DFT (PBEsol) run on Zn5S4Te (I-4m2), (100) surface, 3.9 Å film (remark: doubtful: the cells may differ in a second way, such as a distortion that only some of them made, so their differences needn't come from the stated change) finished: E_vac − E_CBM = 3.19 eV
DFT (PBE) run on MoFePtNi (P4mm), (110) surface, 7.6 Å film finished: average distance from each atom to its closest neighbor = 2.505 Å, film thickness measured between the outermost atomic centers = 5.775 Å, minimum nearest-neighbour distance = 2.382 Å
DFT (LDA) run on TiNbMo2 (Imm2, orthorhombic) finished: lowest q = 0 optical phonon frequency ν_opt (minus sign if imaginary) = 177.0 cm-1
DFT (PBE) run on HfS2, substitutional I impurity at the S site (IS) in a sheet, 1 out of 24 finished: lattice parameter a = 3.647 Å, vertical distance between the top and bottom atoms = 3.474 Å, average nearest-neighbor distance at the 3-coordinate dopant site = 3.037 Å, relative variation of the area per atom = 0.243 %
DFT (PBE) run on HfW5N6 (P-31m, trigonal), neutral missing W atom (VW) (site 3 of 3), 36 atoms per supercell, pure elements as reference finished: ΔEf = -1.17 eV
PBE+D4 run on ordered NaCl0.5Br0.5 (R-3m, rhombohedral), (11-20) facet, film thickness 8.0 Å finished: ionisation energy = 6.11 eV
RPBE+D3 run on Na3Cl2I (P-3m1), Te substituting for I, under +2.4% of biaxial strain in the (0001) plane (on the ordered crystal's own axes), 1 in 4 finished: maximum spin magnetic moment on a single atom = 0.321 μB
rigid-ion Morse (force field) run on Sr2TiSnO6 (I4/m, tetragonal), (100) facet, film thickness 11.1 Å (remark: doubtful) finished: γ_surf = 1.68 J/m²
DFT (PBE) run on KO3Br (R3m, rhombohedral), (11-20) facet, film thickness 9.1 Å finished: ionisation energy = 6.53 eV
DFT (LDA) run on BiSbSeTe2 (C2/m, monoclinic) (remark: doubtful: it includes the strain energy of another functional's geometry) finished: ΔEf = -0.25 eV atom⁻¹
DFT (PBEsol) run on Ni2GaAs (Pmn21) finished: density of electronic states g(E) within roughly 0.2 eV on either side of the Fermi level = 0.391 states/eV per atom
PBE+D4 run on SrAl2Si2 (P-3m1, trigonal), (11-20) facet, film thickness 4.2 Å finished: ionisation energy = 4.07 eV